DFT results

1. SiO2 with an amorphous structure, one CO molecule: transition-state theory on PBE0-D3(BJ) on r2SCAN+rVV10 geometries (remark: not checked against measurements; a learned potential made the glass; uncertain by an order of magnitude or more; a real film may be far more permeable) dilute-gas permeability at 25 °C (log10 of the value in mol/(m s Pa), median of 5 cells) -29.7, dilute-gas permeability at 200 °C (log10 of the value in mol/(m s Pa), median of 5 cells) -24.4, dilute-gas permeability at 400 °C (log10 of the value in mol/(m s Pa), median of 5 cells) -21.7, dilute-gas permeability at 900 °C (log10 of the value in mol/(m s Pa), median of 5 cells) -18.8
2. porous organosilicate glass (SiCOH) with two methyl groups to three Si (modelled as Si27C18O45H54), one H2O molecule: transition-state theory on rev-vdW-DF2 on r2SCAN+rVV10 geometries (remark: the same calculation in r2SCAN+rVV10 missed its lab check on average over such films; the glass is a bond-switching model; may hold only below about 10^5 Pa; uncertain by an order of magnitude or more; a real film may be far more permeable; in some cells one of the path's saddles is unconfirmed, so the barrier may be too low, or a lower path may be missing) dilute-gas permeability at 25 °C (log10 of the value in mol/(m s Pa), median of 5 cells) -11.2